DFT results

## NaCoPO4 (space group P21/c)
r²SCAN+U results
isochoric specific heat at 298 K: 0.687 J/(g K)

## orthorhombic Ba$_{2}$PdF$_{6}$ (space group Cmce, orthorhombic)
r2SCAN results
isochoric specific heat at 298 K: 0.406 J/(g K)

## cubic potassium hexafluorosilicate
r2SCAN results
isochoric specific heat at 298 K: 0.807 J/(g K)

## half-Heusler TiRhSb
r2SCAN results
isochoric specific heat at 298 K: 0.255 J/(g K)

## monoclinic LiClO$_{4}$·H$_{2}$O (space group C2/c, monoclinic)
r2SCAN results
isochoric specific heat at 298 K: 1.07 J/(g K)

## cubic Mg$_{3}$CdS$_{4}$ (space group P$\bar{4}$3m, cubic)
r2SCAN results
isochoric specific heat at 298 K: 0.565 J/(g K)

## tetragonal Ta$_{2}$NiRuSn$_{2}$ (space group I$\bar{4}$2d, tetragonal)
r2SCAN results
isochoric specific heat at 298 K: 0.185 J/(g K)

## FeOF (space group Pmn21)
r²SCAN+U results
isochoric specific heat at 298 K: 0.654 J/(g K)

## YFeO4 (space group I41/amd)
r²SCAN+U results
isochoric specific heat at 298 K: 0.552 J/(g K)

## orthorhombic Er$_{3}$O$_{2}$F$_{5}$ (space group Pnma, orthorhombic)
r2SCAN results
isochoric specific heat at 298 K: 0.332 J/(g K)

## SrTi2O5 (space group Cmcm)
r2SCAN results
isochoric specific heat at 298 K: 0.583 J/(g K)

## orthorhombic CuBSeS (space group I2$_{1}$2$_{1}$2$_{1}$, orthorhombic)
r2SCAN results
isochoric specific heat at 298 K: 0.441 J/(g K)

## rhombohedral GaMoF$_{6}$ (space group R$\bar{3}$, rhombohedral)
r²SCAN+U results
isochoric specific heat at 298 K: 0.584 J/(g K)

## orthorhombic Ba$_{2}$BiFeS$_{5}$ (space group Pnma, orthorhombic)
r²SCAN+rVV10 results
isochoric specific heat at 298 K: 0.299 J/(g K)

## monoclinic Zn$_{2}$VO$_{4}$ (space group C2/m, monoclinic)
r²SCAN+U results
isochoric specific heat at 298 K: 0.552 J/(g K)

## Na2PdCl4 (space group P4/ncc)
r2SCAN results
isochoric specific heat at 298 K: 0.557 J/(g K)

## trigonal Rb$_{3}$I$_{2}$Cl (space group P$\bar{3}$m1, trigonal)
r²SCAN+rVV10 results
isochoric specific heat at 298 K: 0.271 J/(g K)

## AgZnGaS3 (space group Cm)
r2SCAN results
isochoric specific heat at 298 K: 0.400 J/(g K)

## SrPtO3 (space group Cmcm)
r2SCAN results
isochoric specific heat at 298 K: 0.292 J/(g K)

## monoclinic Bi$_{3}$ScS$_{6}$ (space group P2$_{1}$/m, monoclinic)
r²SCAN+rVV10 results
isochoric specific heat at 298 K: 0.270 J/(g K)

## cubic cesium sodium yttrium chloride (Cs$_{2}$NaYCl$_{6}$) (space group Fm$\bar{3}$m, cubic)
r²SCAN+rVV10 results
isochoric specific heat at 298 K: 0.405 J/(g K)

## rhombohedral CaMn(BO$_{3}$)$_{2}$ (space group R$\bar{3}$, rhombohedral)
r²SCAN+U results
isochoric specific heat at 298 K: 0.721 J/(g K)

## BaCuScTe2Se (space group Cmcm)
r²SCAN+rVV10 results
isochoric specific heat at 298 K: 0.250 J/(g K)

## triclinic Ga$_{3}$AlO$_{6}$ (space group P$\bar{1}$, triclinic)
r2SCAN results
isochoric specific heat at 298 K: 0.530 J/(g K)